crystal  symmetry  theory  remark  formation energy [eV/atom]
Nb3Pd  Pm-3n  HSE06  -  -0.21
PbCdSn2Se4  P-1  r2SCAN  -  -0.52
CoNi4Au3  Cmmm  HSE06  doubtful: the cell isn't fully relaxed  -0.07
ordered In0.4Ga0.6As0.2Sb0.8  R3m  LDA  doubtful: it includes the strain energy of another functional's geometry  -0.14
ordered Ti0.5Zr0.5Al2  F-43m  r2SCAN  -  -0.50
Sc8Te3Se9  C2  r2SCAN  -  -1.83
SrPtIn  Pnma  PBEsol  -  -0.76
C5H13Cl3N2Cd  P21  r2SCAN+D3(BJ)  -  -0.43